SG4 run on Zr5ScRu2Pt4 [#107] finished: density of states within about 0.4 eV of the Fermi level = 0.707 states/eV per atom, energy of mixing from Sc3RuPt2 and Zr3RuPt2 in the P4/mmm structure = -1.945 meV/atom
LDA run on BaCdSn [#63] finished: density of states within about 0.4 eV of the Fermi level = 0.325 states/eV per atom
HSE12 run on Sr3Ca3Co2CuAl3 [Cm] finished: density of states within about 0.4 eV of the Fermi level = 0.563 states/eV per atom, energy of mixing from SrCaCuAl and SrCaCoAl in the R3m structure = -2.705 meV/atom
r²SCAN run on Mg2InHf3Ir6 [Immm] finished: density of states within about 0.4 eV of the Fermi level = 0.246 states/eV per atom, highest zone-centre vibration of the computed cell = 314.4 cm⁻¹, energy of mixing from MgHfIr2 and InHfIr2 in the Fm-3m structure = 18.84 meV/atom
PBEsol run on hcp Ca [P63/mmc] finished: density of states within about 0.4 eV of the Fermi level = 1.471 states/eV per atom, shear modulus (Hill average) = 9.03 GPa, Young's modulus (Hill average) = 23.22 GPa, elastic constant C11 = 29.79 GPa, elastic constant C12 = 14.98 GPa, elastic constant C13 = 8.10 GPa [observed: Ca (Fm-3m): shear modulus = 7.85 GPa (0 K); Ca (α (Cu type, fcc), Fm-3m): Young's modulus = 19.6 GPa (348 K)]
r²SCAN run on AlB2-type zirconium diboride [#191] finished: density of states within about 0.4 eV of the Fermi level = 0.100 states/eV per atom, Drude plasma energy (mean over directions) = 4.554 eV, Drude plasma energy (in the basal plane) = 4.618 eV, Drude plasma energy (along c) = 4.425 eV, resistivity times mean free path, ρλ (mean over directions) = 22.75 10⁻¹⁶ Ω m², resistivity times mean free path, ρλ (in the basal plane) = 22.15 10⁻¹⁶ Ω m²
OFR2 run on AlTe [Fm-3m] finished: density of states within about 0.4 eV of the Fermi level = 0.380 states/eV per atom
PBEsol run on TaNbPt2Au8 [#12], on the lattice of TaNbPt2Pd8 finished: density of states within about 0.4 eV of the Fermi level = 0.639 states/eV per atom
HSE06 run on V2Ru2CoPt3 [#69] finished: density of states within about 0.4 eV of the Fermi level = 0.513 states/eV per atom, highest zone-centre vibration of the computed cell = 268.7 cm⁻¹
LDA run on Nb2CoIr [#123] finished: density of states within about 0.4 eV of the Fermi level = 0.951 states/eV per atom, highest zone-centre vibration of the computed cell = 287.0 cm⁻¹
LDA run on YInSc2Te2 [#99] finished: density of states within about 0.4 eV of the Fermi level = 0.854 states/eV per atom
PBEsol run on NaAg2PoF [#123] finished: density of states within about 0.4 eV of the Fermi level = 0.143 states/eV per atom
HSE06 run on Co5Al3 [#229] finished: density of states within about 0.4 eV of the Fermi level = 0.387 states/eV per atom, spin polarisation near the Fermi level = -34.98 %, largest spin moment on one atom = 2.290 μB
MGGAC run on germanium diarsenide [#205] finished: density of states within about 0.4 eV of the Fermi level = 0.265 states/eV per atom
HSE06 run on HfZr5N6 [#187] finished: density of states within about 0.4 eV of the Fermi level = 0.203 states/eV per atom
r²SCAN run on ScNi3B2 [#191] finished: density of states within about 0.4 eV of the Fermi level = 0.588 states/eV per atom, highest zone-centre vibration of the computed cell = 679.9 cm⁻¹
r²SCAN run on Zn2Y6Ga3Si [#107] finished: density of states within about 0.4 eV of the Fermi level = 0.481 states/eV per atom
rVV10 run on Ge4TeSSe6 [#156] finished: density of states within about 0.4 eV of the Fermi level = 0.488 states/eV per atom, shear modulus (Hill average) = 11.15 GPa, Young's modulus (Hill average) = 29.96 GPa, highest zone-centre vibration of the computed cell = 280.4 cm⁻¹, Poisson's ratio (Hill average) = 0.343
AM05 run on CaPdRuSiGe [C2221] finished: density of states within about 0.4 eV of the Fermi level = 0.420 states/eV per atom
PBEsol run on Nb3Fe [#12] finished: density of states within about 0.4 eV of the Fermi level = 0.858 states/eV per atom, spin polarisation near the Fermi level = 9.96 %, highest zone-centre vibration of the computed cell = 274.9 cm⁻¹, largest spin moment on one atom = 0.413 μB
optB88-vdW run on Hf3Rh6Zn2Ga [Immm] finished: density of states within about 0.4 eV of the Fermi level = 0.372 states/eV per atom
HISS run on Zr6ScGa2P3 [#12] finished: density of states within about 0.4 eV of the Fermi level = 0.576 states/eV per atom
vdW-DF2 run on TaNb2N3 [#157] finished: density of states within about 0.4 eV of the Fermi level = 0.378 states/eV per atom
PBEsol run on Ba2CoAgN [P4/mmm] finished: density of states within about 0.4 eV of the Fermi level = 0.483 states/eV per atom
r2SCAN+rVV10 run on WTiMo2Te8 [#25], at 1.5 GPa finished: density of states within about 0.4 eV of the Fermi level = 0.398 states/eV per atom
rVV10 run on CuAg7S4 [#8] finished: density of states within about 0.4 eV of the Fermi level = 0.090 states/eV per atom, highest zone-centre vibration of the computed cell = 266.3 cm⁻¹
optB88-vdW run on Ti6ReMoNi4 [#139] finished: density of states within about 0.4 eV of the Fermi level = 1.073 states/eV per atom
r²SCAN run on Ba4Zn4SiGePb2 [Imm2] finished: density of states within about 0.4 eV of the Fermi level = 0.329 states/eV per atom, highest zone-centre vibration of the computed cell = 230.6 cm⁻¹, energy of mixing from Ba2Zn2SiPb and Ba2Zn2GePb in the P-6m2 structure = -0.211 meV/atom
SG4 run on Ga4NAs3 [Cm] finished: density of states within about 0.4 eV of the Fermi level = 0.080 states/eV per atom
HSE06 run on IrSn [#63] finished: density of states within about 0.4 eV of the Fermi level = 0.308 states/eV per atom
HISS run on TaRu3Si2 [P4/mmm] finished: density of states within about 0.4 eV of the Fermi level = 0.370 states/eV per atom
HSE06 run on Mn2CoNi [#119] finished: density of states within about 0.4 eV of the Fermi level = 0.359 states/eV per atom, spin polarisation near the Fermi level = -31.24 %, largest spin moment on one atom = 4.184 μB